DFT results

| formula | symmetry | case | method | isomer shift against Ru metal (Ru) [mm/s] | quadrupole coupling (Ru) [mm/s] | field gradient Vzz (Ru) [×10²¹ V/m²] | field gradient's asymmetry (Ru) |
|---|---|---|---|---|---|---|---|
| La4Ru | I41/amd | 99Ru Mössbauer spectrum | r2SCAN meta-GGA | 0.22 | -1.65 | -21.3 | 0.00 |
| Rb4Ru2OCl10 | No. 139 | Ru-99 Moessbauer spectrometry | r²SCAN+rVV10 | -0.35 | 0.66 | 8.47 | 0.00 |